Task: estimate the r2SCAN result for monoclinic calcium cadmium zinc oxide (Ca₂Cd₃ZnO₆) (C2) (remark: doubtful).
Answer: hole mass (harmonic mean over directions) 2.186 m_e

Task: estimate the PBEsol result for tetragonal HfTaIn₄ intermetallic (P4/mmm).
Answer: density of states within about 0.4 eV of the Fermi level 0.483 states/eV per atom, highest zone-centre vibration of the computed cell 173.2 cm⁻¹ and energy of mixing from HfIn2 and TaIn2 in the P4/mmm structure -5.587 meV/atom

Task: estimate the HSE06 result for cubic calcium titanium fluoride (CaTiF₆) (Fm-3m).
Answer: lattice constant a 8.255 Å, density 2.384 g/cm³ and mean distance to the nearest neighbour 1.914 Å

Task: estimate the PET-MAD-S 1.6 (machine-learned potential) result for Ba3Ca2As4 (C2/m) (remark: without LO-TO splitting).
Answer: highest zone-center phonon frequency 247 cm-1

Q: What does PBEsol give for cubic lanthanum gold antimonide (LaAu₄Sb) (F-43m) (remark: without LO-TO splitting)?
A: The highest zone-center phonon frequency is 188 cm-1.

Q: What does SevenNet-l3i5 (machine-learned potential) give for orthorhombic Ru₂NiAl₃ intermetallic (Cmmm)?
A: The volume is 13.2 Å³/atom.

Task: estimate the HSE06 result for tetragonal Cu₂InAuSn₂ intermetallic (P-4m2).
Answer: calculated band gap 0.00 eV

Q: What does PBEsol+D3(BJ) give for orthorhombic Ba₂Ge₃Sn (Pmm2)?
A: The density of states within about 0.2 eV of the Fermi level is 0.417 states/eV per atom.

Task: estimate the r2SCAN result for rock-salt SrO (Fm-3m) (+0.8% biaxial strain in the (001) plane).
Answer: density 4.952 g/cm³, mean distance to the nearest neighbour 2.569 Å, shortest distance from O to its first shell of neighbours 2.569 Å, longest distance from O to its first shell of neighbours 2.601 Å and strain normal to the (001) plane -0.420 %
Experimentally, unstrained SrO (cubic, Fm-3m) has a density of 5.1 g/cm³ (298 K).

Q: What does r2SCAN+D3(BJ) give for ScSeF (C2/m) (+2.25% biaxial strain in the (001) plane)?
A: The lowest optical phonon at the zone centre (negative if imaginary) is 87.16 cm⁻¹.

Task: estimate the TPSSh result for hexagonal sodium thallium sulfide (NaTlS₂) (P-6m2).
Answer: calculated band gap 1.71 eV

Task: estimate the r2SCAN result for rhombohedral Al₄C₃ (R-3m) (-1.2% uniaxial strain parallel to [11-20]).
Answer: lowest optical phonon at the zone centre (negative if imaginary) 178.3 cm⁻¹, mean lattice thermal conductivity at 300 K 29.48 W/(m K), lattice thermal conductivity across the c axis at 300 K 30.60 W/(m K), lattice thermal conductivity along the c axis at 300 K 27.25 W/(m K) and mean lattice thermal conductivity at 300 K with a single isotope of each element 29.54 W/(m K)

Task: estimate the BEEF-vdW result for tetragonal Sc₂RuZn₂ intermetallic (I4/mmm) (remark: doubtful).
Answer: density of states within about 0.2 eV of the Fermi level 0.349 states/eV per atom

Q: What does PET-OMat-S (machine-learned potential) give for orthorhombic scandium titanium selenide (Sc₂TiSe₄) (Cmmm)?
A: The shear modulus (Hill average) is 38.94 GPa, the Young's modulus (Hill average) is 96.50 GPa, the Poisson's ratio (Hill average) is 0.239, the longitudinal speed of sound in a polycrystal is 4.852 km/s, the transverse speed of sound in a polycrystal is 2.841 km/s and the elastic Debye temperature is 333.2 K.

Q: What does HSE06 give for cubic La₄SeO₃ (Pm-3m) (remark: doubtful: it includes the strain energy of another functional's geometry)?
A: The formation energy is -2.40 eV/atom.

Task: estimate the rev-vdW-DF2 result for tetragonal Cs₃Ag₂Cl₂Br₃ (I4/mmm).
Answer: calculated smallest direct gap 2.408 eV